DFT results

Fe13Co3 (P4/mmm, #123) was studied in r²SCAN+DMFT at 600 K with a fixed double counting, paramagnetic, from the conductivity under 0.5 eV, where its DMFT plasma frequency from the optical conductivity below 0.5 eV equals 5.47 eV.
Within r²SCAN+DMFT at 600 K with a fixed double counting, paramagnetic, from the conductivity under 0.5 eV, Mn4FeAl5 (P4/mmm, #123) is found to have a DMFT plasma frequency from the optical conductivity below 0.5 eV of 3.91 eV.